DFT results

We ran HSE06 on r2SCAN geometries on an O atom (bonded to 1 In and 2 Ga; 2.96 Å from the defect) at interstitial H (charge -1; as a hydroxyl; nearest metals Ga at 2.2 Å, Ga at 2.5 Å, Ga at 2.7 Å, Zn at 2.8 Å and In at 3.0 Å) in amorphous InGaZnO4 (remark: such values missed their lab check; a learned potential made the glass; metals trap two of the electrons, and in HSE06 such forms are almost never as stable as charge +1; includes a lasting rearrangement of the glass) and found that its ¹⁷O NMR quadrupolar coupling parameter C_Q is 5.41 MHz.
We ran r2SCAN+rVV10//rev-vdW-DF2 on breakdown of CF3C(O)O already adsorbed on rhodium (111) into CF3* and CO2* (remark: not checked against measurements; the slab's lower magnetic state isn't used) and found that its reaction energy with each species adsorbed separately is 0.22 eV.